First-principles data

crystal  case  theory  remark  thermochemical threshold at 0 K [eV]
the gas-phase dissociative electron attachment e⁻ + SiH(vinyl) → SiH + C2H3⁻  -  ωB97M-V//ωB97X-D3(BJ)  not checked against measurements  2.96
H⁻ formation from gaseous RhH(CO)2 by electron-induced ion-pair dissociation, leaving Rh(CO)2⁺  -  B2GP-PLYP-D3(BJ)//ωB97X-D3(BJ)  not checked against measurements; a ground state's spin is unsure  10.30
gas-phase dissociative ionization e⁻ + Zr(NH2)2(NMe2) → Zr(NH2)(NMe2)⁺ + NH2 + 2 e⁻  -  PBE0-D3(BJ)//ωB97X-D3(BJ)  not checked against measurements  10.04
reaction CClBrI2(g) + e⁻ → CBrI2⁻(g) + Cl(g)  -  ωB97M-V//ωB97X-D3(BJ)  not checked against measurements  0.54
the gas-phase dissociative ionization e⁻ + Si(tBu)Cl3 → SiCl3⁺ + tBu + 2 e⁻  -  ωB97M-V//ωB97X-D3(BJ)  not checked against measurements  11.48
gas-phase dissociative ionization e⁻ + Mo(dmae) → Mo⁺ + dmae + 2 e⁻  dmae: 2-dimethylaminoethoxo  ωB97M-V//ωB97X-D3(BJ)  not checked against measurements  10.21
the gas-phase dissociative ionization e⁻ + SiMe2(vinyl) → SiMe2⁺ + C2H3 + 2 e⁻  -  B2GP-PLYP-D3(BJ)//ωB97X-D3(BJ)  not checked against measurements  10.80
gas-phase dissociative ionization e⁻ + Si(O)Me → SiMe + O⁺ + 2 e⁻  -  CCSD(T)//ωB97X-D3(BJ)  not checked against measurements  19.57
gas-phase dissociative attachment (e + P(SiH3)2 → SiH3⁻ + P(SiH3))  -  B2GP-PLYP-D3(BJ)//ωB97X-D3(BJ)  not checked against measurements  1.64
gas-phase dissociative attachment (e + TeO2(OH)2 → OH⁻ + TeO2(OH))  -  PBE0-D3(BJ)//ωB97X-D3(BJ)  not checked against measurements  1.01
the gas-phase dissociative electron attachment e⁻ + InMe(tBu) → In(tBu) + CH3⁻  -  B2GP-PLYP-D3(BJ)//ωB97X-D3(BJ)  not checked against measurements  1.11
gas-phase dissociative electron attachment e⁻ + GeMe3(SiH3) → GeMe3 + SiH3⁻  -  CCSD(T)//ωB97X-D3(BJ)  not checked against measurements  1.81
dissociative electron attachment to gas-phase HfCl3(OSiH3) yielding Cl⁻ and HfCl2(OSiH3)  -  PBE0-D3(BJ)//ωB97X-D3(BJ)  not checked against measurements  1.71
gas-phase dissociative ionization e⁻ + Ta(NtBu)Br2 → Ta(NtBu)Br⁺ + Br + 2 e⁻  -  PBE0-D3(BJ)//ωB97X-D3(BJ)  not checked against measurements  11.43
gas-phase dissociative ionization e⁻ + BH2(OSiMe3) → BH(OSiMe3)⁺ + H + 2 e⁻  -  B2GP-PLYP-D3(BJ)//ωB97X-D3(BJ)  not checked against measurements  9.83
gas-phase ion-pair formation e⁻ + AlBr3(py) → AlBr2(py)⁺ + Br⁻ + e⁻  py: pyridine  PBE0-D3(BJ)//ωB97X-D3(BJ)  not checked against measurements  6.76